{"compound": "Sc3Ru2Pt", "system": "thin film exposing the (101) face, film thickness ~12 Å, {310}-oriented with respect to the parent cubic axes, Fe in place of the outermost Ru", "method": "HSE06", "DOS within ~0.2 eV of EF [states/eV per atom]": 0.345, "spin polarisation in the vicinity of the Fermi level [%]": 4.65, "maximum site-projected spin moment [μ_B]": 3.303}
{"compound": "La2CoCuO6(11-20) surface", "space_group": "R-3, No. 148", "system": "5.5 Å thick film", "method": "PBEsol", "DOS within ~0.2 eV of EF [states/eV per atom]": 0.389, "spin polarisation in the vicinity of the Fermi level [%]": -75.14, "maximum site-projected spin moment [μ_B]": 1.835}
{"compound": "Hf2ZrNbN4(100) surface", "space_group": "I-4m2, No. 119", "system": "4.5 Å thick film", "method": "HSEsol", "DOS within ~0.2 eV of EF [states/eV per atom]": 0.337}
{"compound": "Au3Cu", "space_group": "R-3m, No. 166", "method": "vdW-DF3-opt2", "DOS within ~0.2 eV of EF [states/eV per atom]": 0.290, "avg. Fermi velocity vF [10⁵ m/s]": 11.91}
{"compound": "Nb4Pt(100) surface", "space_group": "Fmmm, No. 69", "system": "6.9 Å thick film", "method": "PBEsol", "DOS within ~0.2 eV of EF [states/eV per atom]": 1.419}
{"compound": "Zr2Ge", "system": "thin film exposing the (101) face, approximately 10 Å thick", "method": "rMGGAC", "DOS within ~0.2 eV of EF [states/eV per atom]": 0.627}
{"compound": "CaAg2In", "system": "(10-10) film, about 8 Å thick (on the ordered crystal's own axes), with Cu for the outermost Ag", "method": "HSE06", "DOS within ~0.2 eV of EF [states/eV per atom]": 0.347}
{"compound": "Pt3O4(111) surface", "space_group": "Pm-3n, No. 223", "system": "8.1 Å thick film", "method": "LDA", "DOS within ~0.2 eV of EF [states/eV per atom]": 0.882}
{"compound": "Pd5Zn4Al", "space_group": "P4/mmm", "system": "(110) surface, 6.6 Å film", "method": "HSE12s", "DOS within ~0.2 eV of EF [states/eV per atom]": 0.317}
{"compound": "YHfP2(11-20) surface", "space_group": "R-3m, No. 166", "system": "5.7 Å thick film", "method": "r2SCAN", "DOS within ~0.2 eV of EF [states/eV per atom]": 0.357}
{"compound": "Ti3Pt2PdZn2Al(010) surface", "space_group": "Amm2, No. 38", "system": "12.8 Å thick film", "method": "HSE06", "DOS within ~0.2 eV of EF [states/eV per atom]": 0.565}
{"compound": "BaAu6Ge", "space_group": "R-3m", "method": "HSE06", "DOS within ~0.2 eV of EF [states/eV per atom]": 0.285}